Computed values

Zr4MnAl7 [Amm2] was studied in DFT-LDA (remark: doubtful: it includes the strain energy of another functional's geometry), where its energy of mixing from ZrMn2 and ZrAl2 in the P63/mmc structure equals 27.31 meV/atom.